DFT results

- Ti9N7 [C2/m], (101) surface: r2SCAN surface energy per unit area 2.00 J m⁻²
- Sc2OsSi2 [Pbam]: r2SCAN volume per atom 16.6 Å³ per atom
- SiTc₂V₂ [#139]: r2SCAN formation enthalpy -0.49 eV atom⁻¹
- BeLi₂Nb₂O₅ [#160]: DD-r2SCANH with spin-orbit coupling computed electronic band gap 2.72 eV
- Ba₉Na₂O₄Sn₃ [#65], (041) facet: r2SCAN+rVV10 work function φ 2.37 eV
- Mn₇Pt₂₄Th [#221]: r2SCAN maximum local magnetic moment 4.16 Bohr magnetons, μ_0M 0.77 T, magnitude of the spin polarization at the Fermi level 15 %, energy gain of the FM state over the most stable alternative spin configuration 12 meV per magnetic atom
- Hf₂SeSi₃ [#63]: r2SCAN+rVV10 modulus of rigidity 93 GPa, E 226 GPa
- C₆Nb₄V₃ [#146]: r2SCAN density 6.81 g/cm³, ΔE vs. competing phases 57 meV/atom, crystal binding energy relative to isolated atoms 7.19 eV atom⁻¹, N(E_F) 0.44 per eV per atom
- C₃ScZr₃ [#10]: r2SCAN+rVV10 density 5.64 g/cm³, ΔE vs. competing phases 47 meV/atom, crystal binding energy relative to isolated atoms 7.33 eV atom⁻¹, N(E_F) 0.29 per eV per atom
- SiB3 [Imma]: HSE06 volume per atom 10.1 Å³ per atom
- InLi₂Pd₂ [#164]: r2SCAN+rVV10 volume per atom 18.1 Å³ per atom
- Al₄OsRe₃Si₄ [#99]: r2SCAN density 9.96 g/cm³, ΔE vs. competing phases 66 meV/atom, crystal binding energy relative to isolated atoms 5.78 eV atom⁻¹, N(E_F) 0.24 per eV per atom
- INi₆Si₆Sm₄ [#115]: r2SCAN formation enthalpy -0.89 eV atom⁻¹
- As₂Be₂Ge₃Te [#115], neutral point defect V_{Ge}, Ge-rich chemical potentials: r2SCAN+rVV10 defect formation energy 2.50 eV
- As₄Be₉Te₆Zn₃ [#21]: HSE06 computed minimum direct band gap 1.45 eV, computed electronic band gap E_g with SOC included 1.26 eV, density 5.09 g/cm³, ΔE vs. competing phases 75 meV/atom
- FLa₆N₅ [#12]: r2SCAN magnetic moment 0.00 μB per atom
- InTaW₂ [#129]: r2SCAN+rVV10 volume per atom 18.3 Å³ per atom
- HfN₃Y₂ [#71], (010) facet: r2SCAN surface energy per unit area 1.25 J m⁻²
- WSi2P4 [P63/mmc]: r2SCAN formation enthalpy -0.30 eV atom⁻¹
- Na3Pd13Si2 [P4/mmm]: r2SCAN modulus of rigidity 41 GPa, E 111 GPa
- TlInP2 [R3m]: r2SCAN bulk modulus K 61 GPa
- hcp Xe [#194], (0001) facet: r2SCAN+rVV10 surface energy per unit area 0.09 J m⁻²
- CrPt4Ga2 [P-1]: r2SCAN density 15.22 g/cm³, ΔE vs. competing phases 85 meV/atom, crystal binding energy relative to isolated atoms 5.06 eV atom⁻¹, N(E_F) 0.41 per eV per atom
- Mn₁₃PbS₁₃Se [#146]: HSE06 computed electronic band gap 2.70 eV
- Cd₂GeHgS₆Sr [#9], (201̄) facet: r2SCAN surface energy per unit area 0.42 J m⁻²
- Al₃GaTe₆ [#1]: r2SCAN+rVV10 density 4.82 g/cm³
- Cs2HgBe11NiHf12Te12 [P1]: r2SCAN+rVV10 N(E_F) 0.20 per eV per atom
- Fe₂MgTi₃Zn [#65]: r2SCAN (remark: the magnetic order is undecided) maximum local magnetic moment 1.74 Bohr magnetons, μ_0M 0.00 T, magnitude of the spin polarization at the Fermi level 0.00 %
- CdNiO₈Pt₃ [#166]: r2SCAN+U volume per atom 12.9 Å³ per atom
- Cu₂Mo₄O₁₆Sr₃ [#2]: r2SCAN+U volume per atom 14.1 Å³ per atom
- AlGe₂LiP₄ [#82]: r2SCAN modulus of rigidity 42 GPa, E 106 GPa
- O₆TaTiTl [#14], (100) facet: r2SCAN+U surface energy per unit area 1.01 J m⁻²